When a two-dimensional (2D) nanosheet of SbS2 [C2/m, #12] (4-layer stack) is calculated with optB88-vdW, the conduction band minimum below the vacuum level is 3.94 eV. When the (010) surface of Zr2NiS4 [Cm] (5.5 Å film) is calculated with HSE06, the conduction band minimum below the vacuum level is 4.26 eV. We ran rev-vdW-DF2 on arsenopyrite-type RhP2 (100) (film 10.6 angstroms in thickness) and found that its conduction band minimum below the vacuum level is 5.38 eV. When GaZnCuSe3 (010) [Cm, #8] (film 7.9 angstroms in thickness) is calculated with r2SCAN+rVV10, the conduction band minimum below the vacuum level is 3.78 eV.